r²SCAN predicts that Er₃NiCu₂Al₃ (No. 189) has a shear modulus of 45 GPa and a Young's modulus of 116 GPa.